Computed values

crystal  space group  system  method  remark  result
cubic Al  Fm-3m  substitutional Sb (Al site) at the 1/2⟨110⟩ dislocation of edge character, b = 1/2⟨110⟩, line direction ⟨112⟩, slip plane (111), defect spacing of 9.8 Å along the line  DFT-PBEsol  -  nearest-neighbor distance of Sb in the bulk 2.93 angstrom; Löwdin charge of Sb in the bulk 0.33 e
an extra Sb atom in hydrogenated amorphous silicon carbonitride (SiCN:H) with 39% H  -  charge +2, mean over cells' lowest sites  DFT-r2SCAN  this method missed its lab check; the glass is a bond-switching model  nearest-neighbor distance of Sb 2.20 angstrom
excess Sb atom in non-crystalline Si3N4  -  charge +3 e, most stable site in each amorphous cell, cell-averaged  DFT-r2SCAN  this method missed its lab check; a learned potential made the glass; the guest binds to a flaw of the glass in some cells  nearest-neighbor distance of Sb 2.09 angstrom
extra Sb atom in porous organosilicate dielectric (SiCOH) with 2 CH3 : 3 Si  -  charge +1 e, most stable site in each amorphous cell, cell-averaged  DFT-r2SCAN  this method missed its lab check; the glass is a bond-switching model  nearest-neighbor distance of Sb 1.71 angstrom
cubic Si  Fd-3m  Sb_Si at the 90° Shockley partial, Burgers vector 1/6⟨112⟩, line along ⟨110⟩, glide plane (111), core structure: glide set, with the single-period reconstruction, one defect per 15.4 Å of line  DFT-r2SCAN  -  nearest-neighbour distance of Sb in the bulk, charge state +1 2.56 angstrom; Löwdin charge of Sb in the bulk, charge state +1 0.34 e